Cs$_2$Rb$_3$KI$_6$ (C2/m, No. 12) by r²SCAN+rVV10 → nearest neighbours (K–I) 3.61 Å, nearest neighbours (Rb–I) 3.61 Å, nearest neighbours (Cs–I) 3.76 Å
ordered Sr$_{0.5}$Ca$_{0.5}$AgP (P-3m1, No. 164) by r²SCAN → nearest neighbours (Ag–P) 2.52 Å, nearest neighbours (Ca–Ag) 3.13 Å, nearest neighbours (Sr–P) 3.27 Å
Lu5Y3O12 (I212121) by r²SCAN → nearest neighbours (Lu–O) 2.19 Å, nearest neighbours (Y–O) 2.23 Å
MgMo$_2$O$_5$ (Cmcm, No. 63) by r²SCAN+U → nearest neighbours (Mo–O) 1.88 Å, nearest neighbours (Mg–O) 2.02 Å